formula & symmetry & case & method & remark & result \\
\hline
PdSe6I2 & P-1 & - & PET-OMat-S+D3(BJ) (machine-learned potential) & doubtful: it relaxed to a cell whose proportions differ from the given one's by over 8% & bulk modulus 23 GPa \\
ordered YTe0.5Se0.5 & P6_3/mmc & - & DFT (LDA) & - & density of states within about 0.2 eV of the Fermi level 0.318 states/eV per atom \\
FrK2H3 & P-3m1 & (11-20) surface, 8.3 Å film & DFT-HSE06 & - & electron affinity 0.79 eV \\
KH4F5 & I4_1/a & cesium on the potassium site (Cs_K), 1 in 4 & revPBE0 & - & calculated widest gap near the Fermi level 10.46 eV; calculated gap between filled and empty levels 10.46 eV \\
Ti2Nb3N5 & C2/m & - & HSEsol & - & calculated band gap 0.00 eV \\
In2Ga3Al2P7 & R3m & germanium on the aluminum site (Ge_Al) (site 1 of 2), 16.7% Ge & DFT-HSE06 & - & calculated gap between filled and empty levels 0.000 eV; largest spin moment on one atom 0.132 μB \\
AgZn2AlSe4 & I-42m & (100) surface, 5.8 Å film & DFT-HSE06 & - & mean distance to the nearest neighbour 2.360 Å; distance between the film's outermost nuclei 5.904 Å; shortest distance between two atoms 2.301 Å \\
Zr3Fe2Cu & - & (110)-oriented film, about 9 Å thick, with Au for the outermost Cu & WC & - & work function 3.57 eV \\
Ca2MnGe2 & C2/m & neutral H interstitial, 30-atom cell, from the pure elements & DFT-PBEsol & - & formation energy -0.59 eV \\
NbW & Cmmm & (010) surface, 6.8 Å film & DFT-r2SCAN & - & mean distance to the nearest neighbour 2.747 Å; distance between the film's outermost nuclei 4.669 Å; shortest distance between two atoms 2.696 Å \\
Sc4In3N7 & R3 & - & DFT-r2SCAN & - & formation energy -1.19 eV per atom \\
CaLaSe2 & I41/amd & Br substituting for Se, 1 in 16 & optPBE-vdW & doubtful: it includes the strain energy of another functional's geometry & substitution energy 1.00 eV \\
Ni4AuS8 & F-43m & iron on the gold site (Fe_Au), 1 in 4 & DFT-r2SCAN & - & lattice constant a 9.569 Å; mean distance from the doped site to its 4 nearest neighbours 2.083 Å; change in volume per atom -2.102 % \\
CsNa2F3 & Immm & (010) surface, 9.1 Å film & DFT-r2SCAN & - & calculated band gap 5.89 eV \\
Mg2HgZn2Te5 & Imm2 & neutral Hg interstitial, 30-atom cell, from the pure elements & DFT-HSE06 & - & formation energy 1.49 eV \\
magnesium tungstate & I4_1/a & - & DFT-r2SCAN & doubtful: the cell is unstable against strain in DFT & elastic constant C11 159.2 GPa; elastic constant C12 115.7 GPa; elastic constant C13 82.14 GPa; elastic constant C33 121.0 GPa; elastic constant C44 5.21 GPa \\
Be3ZnO4 (100) surface & I-42m & 6.0 Å film & DFT-HSE06 & - & mean distance to the nearest neighbour 1.585 Å; distance between the film's outermost nuclei 5.682 Å; shortest distance between two atoms 1.463 Å \\
Ba3Al2Sn2 (100) surface & Immm & 4.6 Å film & DFT-PBEsol & - & density of states within about 0.2 eV of the Fermi level 1.180 states/eV per atom \\
HfOsP & P31m & neutral missing osmium atom (v_Os), 27-atom cell & N12-SX & - & density of states within about 0.4 eV of the Fermi level 0.277 states/eV per atom \\
InTiF5 & Imm2 & (010) surface, 8.9 Å film & DFT-HSE06 & - & ionization potential 7.32 eV \\
TaIr (100) surface & Pmma & 20.6 Å film & SevenNet-0 (machine-learned potential) & - & surface energy 1.61 J/m² \\
Ba2AgO4 & I4/mmm & - & MACE-MPA-0 (machine-learned potential) & - & formation energy -1.68 eV per atom \\
Sr3Al2Hf3O12 & R3 & - & DFT-r2SCAN & - & calculated widest gap near the Fermi level 4.782 eV; calculated gap between filled and empty levels 4.782 eV \\
ZnIn2MnO6 & R3 & - & DFT-HSE06 & - & calculated widest gap near the Fermi level 3.501 eV; calculated gap between filled and empty levels 3.501 eV; largest spin moment on one atom 2.788 μB \\
Hf2Te3 & R-3 & - & DFT (LDA) & - & density of states within about 0.4 eV of the Fermi level 0.496 states/eV per atom \\
ZnCdMnNbO6 & P1 & - & r2SCANh & - & net magnetic moment 0.40 μB per atom \\
Pt6Ga8Si (10-11) surface & R-3 & 11.7 Å film & MS0 & - & work function 4.69 eV \\
Cs3AgF4 (100) surface & Immm & 6.0 Å film & r2SCAN+rVV10 & - & ionization potential 2.93 eV \\
LiLa2FeO6 & R-3 & tungsten on the iron site (W_Fe), 1 in 4 & r2SCAN+rVV10 & not the ground state & net spin moment of the cell 8 μB \\
CoPdSi4 & R-3m & neutral missing cobalt atom (v_Co), 24-atom cell, from the pure elements & DFT-r2SCAN & - & formation energy 2.94 eV \\
Cu4TlS3 & P4/mmm & neutral missing sulfur atom (v_S) (8-fold site), 32-atom cell & DFT-r2SCAN & - & density of states within about 0.4 eV of the Fermi level 0.590 states/eV per atom \\
NpPd2Si2 & I4/mmm & - & DFT (LDA) & not the ground state & volume 16.1 Å³ per atom \\